Compound  Symmetry  System  Theory  Remark  Result
CaCo3NbTa  I4/mmm  -  PET-OMat-S (machine-learned potential)  -  Hill-averaged shear modulus G_H 44.76 GPa; E_VRH 118.6 GPa; c11 206.4 GPa; c12 70.39 GPa; c13 72.59 GPa; c33 174.2 GPa
TaCoNiTi  F-43m  -  r²SCAN  doubtful: the cells may be in different spin or electronic states, so their differences needn't come from the stated change  Hill-averaged shear modulus G_H 75.90 GPa; c11 266.1 GPa; c12 145.7 GPa; c44 88.62 GPa
Ca2NbO3  C2/m  -  PET-OMat-S (machine-learned potential)  -  Hill-averaged shear modulus G_H 72.97 GPa; E_VRH 182.8 GPa; maximum zone-centre vibrational frequency of the computational cell 444.9 1/cm; ν_H 0.252; polycrystalline P-wave velocity 6.765 km/s; transverse wave speed c_T in a polycrystalline solid 3.893 km/s
As2In4NP  P-4m2  -  PET-MAD-S 1.6 (machine-learned potential)  -  Hill-averaged shear modulus G_H 32.14 GPa; E_VRH 83.99 GPa; c11 125.7 GPa; c12 35.37 GPa; c13 57.79 GPa; c33 98.59 GPa
SeTe7Zn8  Pmm2  -  MACE-MPA-0 (machine-learned potential)  -  Hill-averaged shear modulus G_H 20.74 GPa; E_VRH 54.16 GPa; ν_H 0.305; polycrystalline P-wave velocity 3.724 km/s; transverse wave speed c_T in a polycrystalline solid 1.971 km/s; Debye temperature derived from elastic moduli 213.3 K
Ca3GdNP2  Immm  -  PBEsol  -  Hill-averaged shear modulus G_H 47.79 GPa; E_VRH 117.1 GPa; largest local magnetic moment (spin contribution) 6.758 μB; ν_H 0.225; polycrystalline P-wave velocity 5.935 km/s; transverse wave speed c_T in a polycrystalline solid 3.537 km/s
Li3VO4  C2/m  -  PBEsol  -  Hill-averaged shear modulus G_H 76.30 GPa; E_VRH 186.3 GPa; ν_H 0.221; polycrystalline P-wave velocity 7.875 km/s; transverse wave speed c_T in a polycrystalline solid 4.713 km/s
Zr12In2BiPb  Fm-3  -  PET-MAD-S 1.6 (machine-learned potential)  -  Hill-averaged shear modulus G_H 48.70 GPa; E_VRH 124.2 GPa; c11 169.6 GPa; c12 52.94 GPa; c44 43.16 GPa; ν_H 0.275
La3Mg4Y  P4/mmm  -  PBEsol  -  Hill-averaged shear modulus G_H 22.51 GPa; E_VRH 56.48 GPa; c11 49.66 GPa; c12 32.89 GPa; c13 32.44 GPa; c33 50.19 GPa
CrMn4Nb5  P4/mmm  -  PET-OMat-S (machine-learned potential)  -  Hill-averaged shear modulus G_H 80.58 GPa; E_VRH 213.7 GPa; c11 371.6 GPa; c12 122.5 GPa; c13 121.3 GPa; c33 369.9 GPa
Y6As2P3Te  C2/m  -  MACE-MPA-0 (machine-learned potential)  -  Hill-averaged shear modulus G_H 54.53 GPa; E_VRH 133.5 GPa; ν_H 0.224; polycrystalline P-wave velocity 5.478 km/s; transverse wave speed c_T in a polycrystalline solid 3.268 km/s; Debye temperature derived from elastic moduli 370.8 K
Al2B2BiInSb4  Imm2  -  MACE-MPA-0 (machine-learned potential)  -  Hill-averaged shear modulus G_H 18.72 GPa; E_VRH 50.32 GPa; ν_H 0.344; polycrystalline P-wave velocity 3.720 km/s; transverse wave speed c_T in a polycrystalline solid 1.814 km/s; Debye temperature derived from elastic moduli 205.2 K
Ba2VInAl2S8  P-42m  on the lattice of Sr2VInAl2S8  PBEsol  -  Hill-averaged shear modulus G_H 16.75 GPa; E_VRH 45.07 GPa; c11 81.51 GPa; c12 26.89 GPa; c13 29.02 GPa; c33 109.9 GPa
Al2CoSi2  C2/m  -  MACE-MPA-0 (machine-learned potential)  -  Hill-averaged shear modulus G_H 53.53 GPa; E_VRH 139.4 GPa; ν_H 0.302; polycrystalline P-wave velocity 6.847 km/s; transverse wave speed c_T in a polycrystalline solid 3.648 km/s; Debye temperature derived from elastic moduli 503.9 K
CoIn2NiSb2  R3m  -  MACE-MPA-0 (machine-learned potential)  -  Hill-averaged shear modulus G_H 35.21 GPa; E_VRH 91.38 GPa; c11 120.8 GPa; c12 51.15 GPa; c13 55.10 GPa; c33 113.5 GPa
O6Sn2Zr  P-31m  -  MACE-MPA-0 (machine-learned potential)  -  Hill-averaged shear modulus G_H 88.86 GPa; E_VRH 228.7 GPa; c11 300.4 GPa; c12 132.5 GPa; c13 135.6 GPa; c33 221.1 GPa
CrMg2O6Sc  C2/m  -  SevenNet-0 (machine-learned potential)  -  Hill-averaged shear modulus G_H 62.05 GPa; E_VRH 163.6 GPa; ν_H 0.318; polycrystalline P-wave velocity 7.884 km/s; transverse wave speed c_T in a polycrystalline solid 4.073 km/s; Debye temperature derived from elastic moduli 615.6 K
GeInS3  C2/m  -  PET-OMat-S+D3(BJ) (machine-learned potential)  -  Hill-averaged shear modulus G_H 19.67 GPa; E_VRH 49.89 GPa; ν_H 0.268
IO6PtRb  P312  at the lattice parameters of KPtO6I  PBEsol  -  Hill-averaged shear modulus G_H 31.17 GPa; E_VRH 82.15 GPa; c11 180.1 GPa; c12 100.1 GPa; c13 39.45 GPa
lutetium fluoride (LuF3)  P63/m  -  PBEsol+U  -  Hill-averaged shear modulus G_H 41.62 GPa; E_VRH 106.8 GPa; c11 112.0 GPa; c12 56.08 GPa; c13 58.29 GPa
CdPb4Se3Te2  R-3m  -  PET-OMat-S (machine-learned potential)  -  Hill-averaged shear modulus G_H 14.01 GPa; E_VRH 38.06 GPa; c11 57.83 GPa; c12 39.13 GPa; c13 36.00 GPa; c33 65.33 GPa
Al6As3InSb4  R3m  -  MACE-MPA-0 (machine-learned potential)  -  Hill-averaged shear modulus G_H 23.99 GPa; E_VRH 62.77 GPa; c11 89.35 GPa; c12 36.50 GPa; c13 34.21 GPa; c33 103.0 GPa
Cs2GeSnSrTe4  Cm  -  SevenNet-0 (machine-learned potential)  -  Hill-averaged shear modulus G_H 3.25 GPa; E_VRH 8.96 GPa; ν_H 0.381; polycrystalline P-wave velocity 1.919 km/s; transverse wave speed c_T in a polycrystalline solid 0.840 km/s; Debye temperature derived from elastic moduli 81.04 K
Fe2Ni9Pd  P4/mmm  -  MACE-MPA-0 (machine-learned potential)  -  Hill-averaged shear modulus G_H 94.70 GPa; E_VRH 245.9 GPa; c11 278.6 GPa; c12 163.5 GPa; c13 161.5 GPa; c33 298.4 GPa
Al3Au7  C2/m  -  PET-MAD-S 1.6 (machine-learned potential)  -  Hill-averaged shear modulus G_H 21.90 GPa; E_VRH 61.21 GPa; ν_H 0.398; polycrystalline P-wave velocity 3.035 km/s; transverse wave speed c_T in a polycrystalline solid 1.251 km/s; Debye temperature derived from elastic moduli 162.9 K
CGe11Si2  R3m  -  PET-OMat-S (machine-learned potential)  -  Hill-averaged shear modulus G_H 45.33 GPa; E_VRH 110.5 GPa; c11 127.9 GPa; c12 38.93 GPa; c13 26.47 GPa; c33 150.8 GPa
LaMg3Zr2  P4/mmm  -  PBEsol  -  Hill-averaged shear modulus G_H 25.89 GPa; E_VRH 67.17 GPa; c11 69.66 GPa; c12 47.11 GPa; c13 46.50 GPa; c33 78.10 GPa
Hf3N4Zr2  C2/m  -  MACE-MPA-0 (machine-learned potential)  -  Hill-averaged shear modulus G_H 109.6 GPa; E_VRH 280.0 GPa; ν_H 0.277; polycrystalline P-wave velocity 5.728 km/s; transverse wave speed c_T in a polycrystalline solid 3.182 km/s; Debye temperature derived from elastic moduli 446.6 K
CoPd2  Pnma  -  EAM (force field)  -  Hill-averaged shear modulus G_H 62.39 GPa; E_VRH 169.7 GPa; ν_H 0.360; polycrystalline P-wave velocity 5.098 km/s; transverse wave speed c_T in a polycrystalline solid 2.384 km/s; Debye temperature derived from elastic moduli 333.9 K
Hf2V3Fe  R-3m  -  MACE-MPA-0 (machine-learned potential)  -  Hill-averaged shear modulus G_H 56.99 GPa; E_VRH 153.1 GPa; c11 220.4 GPa; c12 118.3 GPa; c13 134.4 GPa; c33 265.1 GPa
CdS5SeZn5  P3m1  -  PET-OMAD-S (machine-learned potential)  -  Hill-averaged shear modulus G_H 28.93 GPa; E_VRH 76.30 GPa; c11 109.3 GPa; c12 53.03 GPa; c13 43.12 GPa; c33 135.5 GPa
BrNaO2  C2/c  at the lattice parameters of NaO2Cl  MACE-MPA-0 (machine-learned potential)  -  Hill-averaged shear modulus G_H 16.12 GPa; E_VRH 41.29 GPa; ν_H 0.280; polycrystalline P-wave velocity 3.876 km/s; transverse wave speed c_T in a polycrystalline solid 2.141 km/s; Debye temperature derived from elastic moduli 282.3 K